First-principles data

Q: What does r²SCAN give for V3Rh in Immm?
A: The imaginary part of the interband dielectric function at 0.5 eV is 119, the imaginary part of the interband dielectric function at 0.75 eV is 80, the imaginary part of the interband dielectric function at 1 eV is 62, the imaginary part of the interband dielectric function at 1.25 eV is 49, the imaginary part of the interband dielectric function at 1.5 eV is 43 and the imaginary part of the interband dielectric function at 2 eV is 30.

Q: What does r2SCAN+rVV10 shifted to the HSE06 gap give for Rb2H4TeO6 in C2/c?
A: The refractive index n (λ → ∞) is 1.59, the clamped-ion dielectric permittivity ε(∞) is 2.53, the n(589 nm) is 1.61, the static electronic birefringence is 0.024, the birefringence at 589 nm is 0.023 and the ν_d is 55.

Q: What does HSE06 give for K2SmHoTe4 in P2/m (remark: 4f levels left out)?
A: The calculated band gap E_g is 1.87 eV.

Q: What does r²SCAN give for LaNiCuAl5 in Imm2?
A: The V_zz(La) is 11.6 ×10²¹ V/m², the EFG asymmetry parameter η at the La site is 0.07, the magnitude of the La quadrupole coupling constant is 57.9 MHz, the highest NQR transition frequency for La is 12.4 MHz, the V_zz(Ni) is 1.98 ×10²¹ V/m² and the EFG asymmetry parameter η at the Ni site is 0.76.

Q: What does r2SCAN+rVV10 give for LaAcBiN in P4/nmm?
A: The formation energy from the elements is -1.48 eV/atom.

Q: What does r2SCAN+rVV10 shifted to the HSE06 gap give for C12H11ClO in Cc?
A: The refractive index n (λ → ∞) is 1.90, the clamped-ion dielectric permittivity ε(∞) is 3.61, the n(589 nm) is 2.02, the static electronic birefringence is 0.494, the birefringence at 589 nm is 0.642 and the ν_d is 7.4.

Task: estimate the r²SCAN result for CaSn(SO4)2 in P-3m1.
Answer: V_zz(Ca) -3.58 ×10²¹ V/m², EFG asymmetry parameter η at the Ca site 0.00, magnitude of the Ca quadrupole coupling constant 3.53 MHz, highest NQR transition frequency for Ca 0.757 MHz, V_zz(Sn) -3.74 ×10²¹ V/m² and EFG asymmetry parameter η at the Sn site 0.00

Task: estimate the r²SCAN result for Sc3Ta2WC6 in C2/m.
Answer: real part of the relative permittivity at 633 nm 4.8 and optical dielectric constant (imaginary part, 633 nm) 17

Q: What does r²SCAN give for VPtGa in P21/m?
A: The bulk resistivity times mean free path along the axis where the product is largest is 24.7 ×10⁻¹⁶ Ω m².

Task: estimate the r²SCAN result for CuV2O6 in C2/c.
Answer: b-axis electron effective mass 3.6 mₑ, m_e* (5° from c*) 10 mₑ and m_e* at 5° from a 15 mₑ

Q: What does r2SCAN+U give for Ra2FeSbO6 in Fm-3m?
A: The calculated band gap E_g is 2.12 eV.

Task: estimate the r2SCAN+rVV10 result for Rb3Ce2PaTe6 in C2/m.
Answer: number of 4p electrons per rubidium atom in filled states 6.0, centroid of the occupied Rb 4p PDOS (E_F = 0) -12.70 eV, number of 5d electrons per cerium atom in filled states 1.7, number of 4f electrons per cerium atom in filled states 1.3, centroid of the occupied Ce 4f PDOS (E_F = 0) -0.90 eV and number of 6d electrons per protactinium atom in filled states 2.3